DFT results

When the gas-phase ion-pair formation e⁻ + MgClI → MgI⁺ + Cl⁻ + e⁻ is calculated with ωB97M-V//ωB97X-D3(BJ) (remark: not checked against measurements), the thermochemical threshold energy at 0 K is 8.54 eV.
When the gas-phase dissociative ionization e⁻ + Pt(allyl)2 → Pt(allyl) + allyl⁺ + 2 e⁻ is calculated with PBE0-D3(BJ)//ωB97X-D3(BJ) (remark: not checked against measurements), the thermochemical threshold energy at 0 K is 12.19 eV.
When the dissociation of an isolated CF3Br molecule into CF2Br and F⁻ upon capture of a free electron is calculated with PBE0-D3(BJ)//ωB97X-D3(BJ) (remark: not checked against measurements), the thermochemical threshold energy at 0 K is 1.83 eV.
When the gas-phase ion-pair formation e⁻ + In(CH2Ph)Cl2 → In(CH2Ph)Cl⁺ + Cl⁻ + e⁻ is calculated with r2SCAN-D4//ωB97X-D3(BJ) (remark: not checked against measurements), the thermochemical threshold energy at 0 K is 6.98 eV.
We ran r2SCAN-D4//ωB97X-D3(BJ) on the gas-phase dissociative ionization e⁻ + Co(NH2)2 → Co(NH2) + NH2⁺ + 2 e⁻ (remark: not checked against measurements) and found that its thermochemical threshold energy at 0 K is 14.53 eV.
When the gas-phase dissociative electron attachment e⁻ + InH2(SiMe3) → InH(SiMe3)⁻ + H is calculated with ωB97M-V//ωB97X-D3(BJ) (remark: not checked against measurements), the thermochemical threshold energy at 0 K is 1.60 eV.
When the gas-phase electron-impact dissociative ionization OsO2F2 + e⁻ → O⁺ + OsOF2 + 2e⁻ is calculated with B2GP-PLYP-D3(BJ)//ωB97X-D3(BJ) (remark: not checked against measurements), the thermochemical threshold energy at 0 K is 18.54 eV.
When the dissociation of an isolated GaCl2 molecule into GaCl and Cl⁻ upon capture of a free electron is calculated with ωB97M-V//ωB97X-D3(BJ) (remark: not checked against measurements), the thermochemical threshold energy at 0 K is -1.62 eV.
When the gas-phase dissociative ionization e⁻ + GaCl3(py) → GaCl2(py) + Cl⁺ + 2 e⁻ (py: pyridine) is calculated with B2GP-PLYP-D3(BJ)//ωB97X-D3(BJ) (remark: not checked against measurements), the thermochemical threshold energy at 0 K is 17.40 eV.
When the gas-phase electron-impact dissociative ionization PO2Cl + e⁻ → Cl⁺ + PO2 + 2e⁻ is calculated with r2SCAN-D4//ωB97X-D3(BJ) (remark: not checked against measurements), the thermochemical threshold energy at 0 K is 16.46 eV.
We ran CCSD(T)//ωB97X-D3(BJ) on the gas-phase dissociative electron attachment e⁻ + SiF2(OiPr) → SiF(OiPr) + F⁻ (remark: not checked against measurements) and found that its thermochemical threshold energy at 0 K is 1.15 eV.
When the gas-phase dissociative electron attachment e⁻ + ZrCl(OMe)2 → ZrCl(OMe)⁻ + OCH3 is calculated with CCSD(T)//ωB97X-D3(BJ) (remark: not checked against measurements), the thermochemical threshold energy at 0 K is 4.19 eV.
When the FeBr(CO)⁻ + Br dissociation channel of electron attachment to an isolated FeBr2(CO) molecule is calculated with r2SCAN-D4//ωB97X-D3(BJ) (remark: not checked against measurements), the thermochemical threshold energy at 0 K is 1.31 eV.
We ran B2GP-PLYP-D3(BJ)//ωB97X-D3(BJ) on the gas-phase dissociative electron attachment e⁻ + Ir(acac)3 → Ir(acac)2⁻ + acac (acac: acetylacetonato) (remark: not checked against measurements) and found that its thermochemical threshold energy at 0 K is 2.17 eV.
When electron-impact cracking of SiH2(CO) gas to SiH(CO)⁺ + H + 2e⁻ is calculated with CCSD(T)//ωB97X-D3(BJ) (remark: not checked against measurements), the thermochemical threshold energy at 0 K is 11.00 eV.
When electron-impact cracking of GeOI2 gas to GeI2⁺ + O + 2e⁻ is calculated with ωB97M-V//ωB97X-D3(BJ) (remark: not checked against measurements), the thermochemical threshold energy at 0 K is 12.38 eV.